Calculated properties

An ordered monolayer of the carboxylic acid C11H5F17O2 (R-COOH → RCOO* + H*, R = 1H,1H,2H,2H-perfluorodecyl, H* on a surface anion) on clean (001) surface of monoclinic HfO2 (packing density 1.9 molecules/nm², 1 per supercell) was studied in BEEF-vdW on rev-vdW-DF2 geometries (remark: not checked against measurements; includes a rearrangement of the surface), where its energy change per molecule on reaction of the gas with the uncoated surface (negative if energy is released) equals -3.14 eV.
An ordered monolayer of the thiol C6H6S (R-SH → RS* + ½ H2, R = phenyl) on bare Cu(100) (4.51 molecules per nm², 2 per cell) was studied in optB88-vdW on rev-vdW-DF2 geometries (remark: not checked against measurements; without the metal adatoms that real thiolates bind), where its energy change per molecule on reaction of the gas with the uncoated surface (negative if energy is released) equals -1.83 eV.
Within r2SCAN+rVV10 on rev-vdW-DF2 geometries, an ordered monolayer of the phosphonic acid C10H6F17O3P (R-PO(OH)2 → RPO3H* + H*, R = 1H,1H,2H,2H-perfluorodecyl, H* on a surface anion) on pristine (0001) face of the α polymorph of Al2O3 (packing density 2.56 molecules/nm², 1 per supercell) (remark: not checked against measurements; protons moved, so the layer isn't quite the equation's product; includes a rearrangement of the surface) is found to have an energy change per molecule on reaction of the gas with the uncoated surface (negative if energy is released) of -5.33 eV.
An ordered monolayer of the alkyne C14H26 (R-C≡CH → RCC* + ½ H2, R = dodecyl) on pristine (0001) facet of Ru (packing density 5.29 molecules/nm², 1 per supercell) was studied in BEEF-vdW on rev-vdW-DF2 geometries (remark: not checked against measurements), where its energy change per molecule on reaction of the gas with the uncoated surface (negative if energy is released) equals -2.77 eV and its surface work function prior to functionalisation equals 5.23 eV.
Within r2SCAN+rVV10 on rev-vdW-DF2 geometries, an ordered monolayer of the phosphonic acid C12H27O3P (R-PO(OH)2 → RPO3* + H2, R = dodecyl) on pristine (110) facet of Mo (packing density 3.58 molecules/nm², 1 per supercell) (remark: not checked against measurements) is found to have an energy change per molecule on reaction of the gas with the uncoated surface (negative if energy is released) of -4.47 eV and a surface work function prior to functionalisation of 4.76 eV.
An ordered monolayer of the alkyne C20H38 (Si-H* + R-C≡CH → Si-CH=CHR*, R = octadecyl) on (111) face of Si with one Si–H bond per top-layer atom (packing density 3.91 molecules/nm², 2 per supercell) was studied in rev-vdW-DF2 (remark: not checked against measurements), where its energy change per molecule on reaction of the gas with the uncoated surface (negative if energy is released) equals -3.51 eV and its grafting energy per unit area from the vapour onto the ungrafted surface (negative = favourable) equals -13.7 eV/nm².
An ordered monolayer of the phosphonic acid C4H11O3P (R-PO(OH)2 → RPO3H* + H*, R = butyl, H* on a surface anion) on bare wurtzite ZnO(10-10) (packing density 2.98 molecules/nm², 1 per supercell) was studied in BEEF-vdW on rev-vdW-DF2 geometries (remark: not checked against measurements), where its energy change per molecule on reaction of the gas with the uncoated surface (negative if energy is released) equals -3.18 eV.
An ordered monolayer of the amine C6H7N (R-NH2 → RNH2*, R = phenyl) on bare TiN(100) (3.74 molecules per nm², 1 per cell) was studied in BEEF-vdW on rev-vdW-DF2 geometries (remark: not checked against measurements), where its energy change per molecule on reaction of the gas with the uncoated surface (negative if energy is released) equals -0.75 eV and its surface work function prior to functionalisation equals 3.15 eV.
Within r2SCAN+rVV10 on rev-vdW-DF2 geometries, an ordered monolayer of the thiol C18H38S (R-SH → RS* + ½ H2, R = octadecyl) on pristine (111) facet of Pt (packing density 5 molecules/nm², 1 per supercell) (remark: not checked against measurements) is found to have an energy change per molecule on reaction of the gas with the uncoated surface (negative if energy is released) of -2.99 eV and a surface work function prior to functionalisation of 5.84 eV.
Within r2SCAN+rVV10 on rev-vdW-DF2 geometries, an ordered monolayer of the alcohol C12H26O (R-OH → RO* + ½ H2, R = dodecyl) on pristine (110) facet of W (packing density 4.72 molecules/nm², 1 per supercell) (remark: not checked against measurements) is found to have an energy change per molecule on reaction of the gas with the uncoated surface (negative if energy is released) of -2.55 eV and a surface work function prior to functionalisation of 5.02 eV.
Within rev-vdW-DF2, an ordered monolayer of the sulfonic acid C18H38O3S (R-SO3H → RSO3* + ½ H2, R = octadecyl) on pristine (0001) facet of Co (packing density 3.17 molecules/nm², 1 per supercell) (remark: not checked against measurements) is found to have an energy change per molecule on reaction of the gas with the uncoated surface (negative if energy is released) of -2.69 eV, a grafting energy per unit area from the vapour onto the ungrafted surface (negative = favourable) of -8.5 eV/nm² and a surface work function prior to functionalisation of 5.22 eV.
An ordered monolayer of the sulfonic acid C18H38O3S (R-SO3H → RSO3* + H*, R = octadecyl, H* on a surface anion) on bare monoclinic ZrO2(-111) (4.51 molecules per nm², 2 per cell) was studied in r2SCAN+rVV10 on rev-vdW-DF2 geometries (remark: not checked against measurements), where its energy change per molecule on reaction of the gas with the uncoated surface (negative if energy is released) equals -3.95 eV.